At the DFT (r2SCAN) level, a Ga atom (with a share of the trapped electrons; neighbours O at 1.89, 1.93 and 1.94 Å; nearest metal Zn at 2.82 Å; 1.9 Å from the defect) at an O vacancy (charge 0; the missing O was bonded to 2 In, 1 Ga and 1 Zn; nearest metals Zn at 1.8 Å, Ga at 1.9 Å, In at 2.6 Å, In at 2.6 Å and Ga at 3.3 Å) in amorphous InGaZnO4 of low density (4.75 g/cm³) (remark: a learned potential made the glass) shows a s-electron gain inside the atomic sphere vs. the same atom with no defect of 0.11.